Computed values

crystal, case, theory, remark, "log10 of the rate constant of crossing the barrier in s⁻¹ (from the adsorbed state, 300 °C)", "log10 of the rate constant of crossing the barrier in s⁻¹ (from the adsorbed state, 400 °C)"
α-cristobalite SiO2(101) surface with a single-silanol density of 4.9 nm⁻², "reaction O-SiH(NMe2)2* + H2O → O-SiH(NMe2)(OH)* + HNMe2 (co-reactant's ligand exchange; following O-H* + SiH(NMe2)3 → O-SiH(NMe2)2* + HNMe2; the grafted Si is bonded to one O of the surface), cell cross-section 1.63 nm² parallel to the surface", transition-state theory on ωB97M-V//r2SCAN+rVV10, r2SCAN+rVV10 missed its lab check on barriers; a higher saddle may lie on the way, 4.4, 5.5